Simulation summary

When the point defect H_i in tungstenite (S2W) [#194] (2H polytype, at the measured lattice, charge -1, Cs symmetry, local vibrational mode: the 2nd highest of 4, a bend or wag of H across its bond to S) is calculated with r²SCAN, the harmonic frequency is 808 cm⁻¹, the harmonic frequency with the defect's H replaced by D is 581 cm⁻¹ and the harmonic frequency with ³⁴S substituted for ³²S at a site 1.48 Å from the defect's H is 807 cm⁻¹.
We ran rev-vdW-DF2 on acac* + CH3OH* → Hacac* + CH3O* on Ir(111) (Hacac: acetylacetone (enol), acac: acetylacetonate) (remark: not checked against measurements) and found that its reaction energy at infinite separation of the adsorbed species is 0.27 eV.